Calculated properties

| Compound | Case | Functional | Remark | Nearest-neighbour distance from the molecule's H to surface O [Å] | Bader net charge of the adsorbate [e] |
|---|---|---|---|---|---|
| amorphous WO3 with 4.1 OH per nm² (a model of tungsten's native oxide), carrying the product of MoO2(acac)2 → MoO2(acac)* + acac* | H2 adsorbed, lateral cell area: 1.46 nm² | r2SCAN+rVV10 | one patch of a glass that a learned potential made; the precursor's own reaction is doubtful | 2.63 | 0.00 |